Relaxed structures from a DFT study of Al on Hf's site in HfZrO4 (Pc); polar orthorhombic phase, Hf and Zr in alternate (001) planes

They can include metastable forms, forms that only their symmetry keeps from distorting, and reference structures, such as a clean host or a free molecule. Many lattices were held, and may come from another functional. Learned potentials proposed many of the starting structures, and made any amorphous part.

A supercell with the defect (1 Al, 15 Hf, 64 O and 16 Zr atoms, charge -1), relaxed in r2SCAN:
96
Lattice="10.5309 0 -0.0159 -0.0154 5.0511 10.1562 5.2654 -10.1022 -0.008" pbc="T T T"
Hf 10.655 -8.943 0.008
Hf 13.338 -6.231 -0.016
Hf 5.424 -3.881 -0.002
Hf 10.752 -3.809 0
Hf 8.048 -1.178 -0.003
Al 2.965 -1.306 0.157
O 1.527 -0.266 1.109
O 9.345 -4.861 1.246
O 6.702 -5.26 1.253
O 11.98 -5.236 1.259
O 4.079 -4.892 1.271
O 6.702 -0.187 1.269
O 4.086 0.127 1.276
O 9.342 0.172 1.251
O 5.966 -7.992 1.824
O 11.22 -7.94 1.8
O 8.609 -7.245 1.777
O 13.864 -7.24 1.79
O 5.967 -2.9 1.808
O 11.216 -2.914 1.843
O 3.332 -2.19 1.795
O 8.597 -2.174 1.797
Zr 5.124 -6.267 2.54
Zr 10.382 -6.232 2.523
Zr 7.751 -3.876 2.521
Zr 13.029 -3.863 2.537
Zr 10.399 -1.187 2.499
Zr 2.494 1.117 2.458
Zr 7.745 1.174 2.544
Zr 5.119 -1.203 2.551
O 6.495 -5.243 3.791
O 11.754 -5.243 3.815
O 3.864 -4.878 3.816
O 9.123 -4.864 3.815
O 1.242 -0.2 3.776
O 6.49 -0.186 3.822
O 3.857 0.19 3.82
O 9.135 0.182 3.804
O 7.174 -7.915 4.329
O 9.816 -7.238 4.346
O 7.175 -2.854 4.329
O 9.815 -2.191 4.347
O 12.439 -7.91 4.356
O 15.069 -7.245 4.354
O 12.445 -2.867 4.372
O 4.529 -2.201 4.357
Hf 10.726 1.172 5.05
Hf 8.065 -6.239 5.05
Hf 13.321 -6.213 5.07
Hf 5.451 -3.886 5.069
Hf 10.697 -3.883 5.078
Hf 2.806 -1.164 5.088
Hf 8.08 -1.185 5.078
Hf 5.427 1.178 5.083
O 6.691 -5.242 6.291
O 11.939 -5.233 6.34
O 14.576 -4.847 6.32
O 6.692 -0.168 6.33
O 11.955 -0.167 6.325
O 4.057 0.182 6.346
O 9.322 0.197 6.32
O 9.314 -4.855 6.369
O 5.954 -2.848 6.83
O 11.197 -2.864 6.87
O 3.301 -2.162 6.897
O 8.573 -2.159 6.886
O 0.669 2.171 6.891
O 5.91 2.17 6.911
O 3.302 2.872 6.854
O 8.544 2.891 6.877
Zr 15.609 -6.223 7.592
Zr 12.965 -3.856 7.61
Zr 5.103 -1.191 7.61
Zr 10.353 -1.164 7.603
Zr 7.72 1.191 7.608
Zr 10.292 -6.245 7.672
Zr 7.716 -3.906 7.659
Zr 2.456 1.243 7.675
O 6.272 -5.052 8.733
O 11.658 -5.211 8.899
O 14.263 -4.879 8.889
O 6.466 -0.176 8.887
O 11.735 -0.129 8.899
O 3.83 0.191 8.908
O 9.106 0.197 8.881
O 8.943 -4.993 8.972
O 7.143 -2.816 9.44
O 12.39 -2.836 9.429
O 4.512 -2.201 9.423
O 9.775 -2.221 9.396
O 7.138 2.202 9.43
O 9.774 2.87 9.432
O 1.919 2.345 9.486
O 4.489 2.849 9.503
Hf 5.418 -3.89 10.137
Hf 8.067 -1.162 10.135

A supercell with the defect (1 Al, 15 Hf, 64 O and 16 Zr atoms, charge -1), relaxed in HSE06:
96
Lattice="10.5309 0 -0.0159 -0.0154 5.0511 10.1562 5.2654 -10.1022 -0.008" pbc="T T T"
Hf 5.436 -8.935 -0.008
Hf 10.659 -8.932 0.024
Hf 8.082 -6.222 -0.011
Hf 13.339 -6.236 -0.002
Hf 5.424 -3.879 0.008
Hf 10.75 -3.803 0.015
Hf 8.049 -1.186 0.01
Al 2.964 -1.312 0.151
O 1.542 -0.249 1.112
O 6.718 -5.248 1.26
O 11.997 -5.221 1.267
O 4.095 -4.905 1.277
O 9.358 -4.873 1.254
O 6.719 -0.174 1.275
O 4.105 0.128 1.29
O 9.358 0.158 1.258
O 5.984 -7.974 1.811
O 11.239 -7.918 1.789
O 8.624 -7.262 1.765
O 13.88 -7.257 1.779
O 5.981 -2.883 1.794
O 11.229 -2.896 1.834
O 3.345 -2.202 1.78
O 8.611 -2.193 1.785
Zr 5.123 -6.272 2.549
Zr 10.38 -6.233 2.535
Zr 7.748 -3.876 2.532
Zr 13.029 -3.854 2.549
Zr 10.393 -1.192 2.514
Zr 2.496 1.113 2.464
Zr 5.116 -1.206 2.56
Zr 7.744 1.176 2.556
O 6.48 -5.232 3.793
O 11.739 -5.23 3.819
O 3.849 -4.89 3.817
O 9.108 -4.876 3.819
O 1.227 -0.187 3.777
O 6.473 -0.173 3.824
O 3.841 0.176 3.824
O 9.119 0.169 3.808
O 7.168 -7.905 4.316
O 12.432 -7.899 4.34
O 15.062 -7.257 4.338
O 9.808 -7.248 4.332
O 7.166 -2.843 4.314
O 4.52 -2.215 4.338
O 9.806 -2.202 4.334
O 12.437 -2.854 4.356
Hf 8.063 -6.246 5.06
Hf 13.32 -6.217 5.077
Hf 5.451 -3.881 5.079
Hf 10.697 -3.878 5.09
Hf 2.806 -1.168 5.1
Hf 8.078 -1.19 5.09
Hf 5.427 1.182 5.093
Hf 10.728 1.178 5.06
O 6.706 -5.228 6.294
O 11.957 -5.215 6.343
O 14.589 -4.86 6.324
O 6.706 -0.154 6.336
O 11.97 -0.151 6.333
O 4.075 0.166 6.35
O 9.337 0.185 6.326
O 9.328 -4.865 6.379
O 5.965 -2.83 6.816
O 3.313 2.855 6.844
O 11.211 -2.844 6.858
O 3.314 -2.178 6.884
O 8.585 -2.174 6.874
O 0.681 2.19 6.88
O 5.922 2.189 6.897
O 8.555 2.875 6.863
Zr 15.602 -6.224 7.6
Zr 12.963 -3.851 7.62
Zr 5.098 -1.194 7.62
Zr 10.349 -1.164 7.612
Zr 7.714 1.196 7.617
Zr 10.288 -6.248 7.684
Zr 7.713 -3.904 7.666
Zr 2.449 1.25 7.691
O 6.246 -5.027 8.723
O 11.634 -5.193 8.9
O 14.241 -4.898 8.889
O 6.446 -0.163 8.889
O 11.715 -0.113 8.902
O 3.811 0.177 8.911
O 9.083 0.179 8.881
O 8.918 -5.014 8.973
O 7.137 -2.805 9.423
O 12.385 -2.822 9.415
O 4.503 -2.213 9.41
O 9.768 -2.233 9.382
O 7.131 2.215 9.414
O 9.768 2.857 9.417
O 1.911 2.352 9.473
O 4.485 2.831 9.482

A supercell with the defect (1 Al, 15 Hf, 64 O and 16 Zr atoms, charge -1), relaxed in PBEsol:
96
Lattice="10.5309 0 -0.0159 -0.0154 5.0511 10.1562 5.2654 -10.1022 -0.008" pbc="T T T"
Hf 10.655 -8.944 0.005
Hf 13.337 -6.233 -0.017
Hf 5.425 -3.882 -0.004
Hf 10.751 -3.81 -0.002
Hf 8.049 -1.179 -0.004
Al 2.961 -1.304 0.153
O 1.517 -0.262 1.125
O 6.699 -5.26 1.261
O 11.977 -5.237 1.266
O 4.076 -4.891 1.277
O 9.342 -4.861 1.254
O 6.699 -0.187 1.276
O 4.081 0.131 1.284
O 9.337 0.174 1.258
O 5.968 -7.986 1.822
O 11.223 -7.937 1.797
O 8.611 -7.247 1.776
O 13.866 -7.242 1.788
O 5.97 -2.896 1.804
O 11.22 -2.908 1.838
O 3.337 -2.195 1.797
O 8.601 -2.177 1.795
Zr 5.12 -6.263 2.538
Zr 10.378 -6.231 2.522
Zr 7.747 -3.878 2.519
Zr 13.024 -3.865 2.535
Zr 5.116 -1.201 2.55
Zr 10.395 -1.184 2.499
Zr 2.489 1.119 2.461
Zr 7.741 1.173 2.542
O 6.493 -5.244 3.795
O 11.751 -5.244 3.818
O 3.862 -4.876 3.818
O 9.121 -4.863 3.818
O 1.239 -0.2 3.783
O 6.488 -0.187 3.825
O 3.855 0.192 3.823
O 9.132 0.183 3.807
O 7.175 -7.917 4.324
O 12.439 -7.912 4.349
O 9.816 -7.235 4.341
O 15.069 -7.242 4.349
O 7.176 -2.857 4.325
O 9.816 -2.189 4.341
O 12.446 -2.871 4.367
O 4.532 -2.197 4.354
Hf 8.065 -6.239 5.05
Hf 10.726 1.173 5.05
Hf 13.322 -6.214 5.068
Hf 5.451 -3.885 5.068
Hf 10.697 -3.883 5.076
Hf 2.807 -1.165 5.087
Hf 8.08 -1.185 5.077
Hf 5.428 1.177 5.082
O 6.689 -5.241 6.299
O 11.937 -5.234 6.346
O 14.574 -4.848 6.326
O 6.69 -0.169 6.336
O 11.955 -0.166 6.334
O 9.321 0.196 6.328
O 9.312 -4.855 6.374
O 4.056 0.182 6.353
O 5.956 -2.848 6.831
O 11.201 -2.862 6.868
O 3.305 -2.166 6.894
O 8.576 -2.163 6.885
O 0.673 2.176 6.888
O 5.915 2.173 6.907
O 3.305 2.87 6.853
O 8.547 2.887 6.875
Zr 15.606 -6.221 7.591
Zr 12.962 -3.858 7.607
Zr 5.1 -1.19 7.608
Zr 10.351 -1.164 7.602
Zr 7.718 1.189 7.607
Zr 10.292 -6.243 7.667
Zr 7.713 -3.907 7.656
Zr 2.455 1.239 7.674
O 6.28 -5.061 8.742
O 11.663 -5.215 8.902
O 14.268 -4.876 8.891
O 6.465 -0.178 8.89
O 11.734 -0.133 8.902
O 3.829 0.188 8.91
O 9.105 0.198 8.884
O 8.952 -4.986 8.972
O 7.144 -2.82 9.436
O 12.391 -2.841 9.423
O 4.513 -2.198 9.418
O 9.778 -2.215 9.393
O 7.141 2.197 9.426
O 9.774 2.873 9.425
O 1.917 2.333 9.48
O 4.492 2.848 9.49
Hf 5.416 -3.889 10.136
Hf 8.067 -1.163 10.134

A supercell with the defect (1 Al, 15 Hf, 64 O and 16 Zr atoms, charge -1), relaxed in RPBE:
96
Lattice="10.5309 0 -0.0159 -0.0154 5.0511 10.1562 5.2654 -10.1022 -0.008" pbc="T T T"
Hf 10.651 -8.952 -0.011
Hf 10.754 -3.809 -0.012
Al 2.953 -1.3 0.157
O 1.503 -0.285 1.118
O 6.681 -5.274 1.249
O 9.325 -4.848 1.24
O 9.321 0.188 1.245
O 11.96 -5.252 1.254
O 4.059 -4.88 1.267
O 6.679 -0.203 1.264
O 4.056 0.129 1.263
O 5.949 -8.008 1.842
O 11.201 -7.958 1.818
O 8.591 -7.232 1.798
O 13.846 -7.228 1.813
O 5.951 -2.915 1.831
O 3.316 -2.183 1.819
O 8.583 -2.16 1.818
O 11.202 -2.927 1.862
Zr 5.118 -6.265 2.526
Zr 10.375 -6.23 2.508
Zr 7.747 -3.881 2.507
Zr 13.023 -3.875 2.526
Zr 5.111 -1.201 2.537
Zr 10.397 -1.179 2.482
Zr 2.488 1.116 2.453
Zr 7.736 1.166 2.53
O 6.505 -5.261 3.782
O 11.763 -5.262 3.805
O 3.876 -4.864 3.807
O 9.133 -4.849 3.802
O 1.252 -0.218 3.77
O 6.5 -0.205 3.812
O 3.868 0.206 3.808
O 9.146 0.198 3.792
O 7.195 -2.88 4.347
O 9.833 -7.218 4.358
O 15.087 -7.223 4.37
O 12.466 -2.893 4.389
O 4.55 -2.177 4.375
O 9.835 -2.168 4.361
O 1.927 2.164 4.35
O 7.192 2.167 4.38
Hf 8.066 -6.237 5.039
Hf 10.723 1.169 5.04
Hf 13.322 -6.215 5.062
Hf 5.451 -3.888 5.058
Hf 10.697 -3.884 5.066
Hf 2.805 -1.164 5.078
Hf 8.081 -1.183 5.066
Hf 5.427 1.175 5.072
O 6.673 -5.257 6.291
O 11.919 -5.25 6.338
O 14.56 -4.834 6.317
O 6.673 -0.184 6.326
O 11.938 -0.181 6.324
O 4.036 0.198 6.344
O 9.304 0.211 6.317
O 9.297 -4.843 6.36
O 5.941 -2.865 6.855
O 11.185 -2.878 6.892
O 3.289 -2.149 6.918
O 8.562 -2.147 6.907
O 0.658 2.159 6.91
O 5.899 2.158 6.931
O 3.291 2.886 6.87
O 8.534 2.904 6.902
Zr 15.615 -6.215 7.583
Zr 7.717 -3.91 7.644
Zr 12.964 -3.862 7.596
Zr 5.098 -1.187 7.599
Zr 10.35 -1.159 7.593
Zr 7.716 1.188 7.597
Zr 10.292 -6.238 7.658
Zr 2.455 1.238 7.661
O 6.319 -5.099 8.751
O 11.685 -5.234 8.889
O 14.292 -4.857 8.877
O 6.477 -0.192 8.877
O 11.749 -0.146 8.89
O 3.841 0.206 8.898
O 9.121 0.219 8.873
O 8.978 -4.96 8.958
O 12.408 -2.864 9.443
O 4.533 -2.18 9.44
O 9.798 -2.192 9.415
O 7.156 2.179 9.449
O 9.791 2.894 9.447
O 7.163 -2.841 9.454
O 1.932 2.33 9.497
O 4.5 2.876 9.518
Hf 5.424 -3.899 10.122
Hf 8.066 -1.158 10.123
Hf 13.322 -1.183 10.128
Hf 5.405 1.172 10.143
Hf 8.035 3.878 10.139
